compound	space group	system	method	ΔE$_f$ [eV]
Ti$_3$MoAl$_8$	Amm2	C$_\text{i}$[0], vs. pure elements, 36 atoms/cell	PET-OMat-S (machine-learned potential)	0.25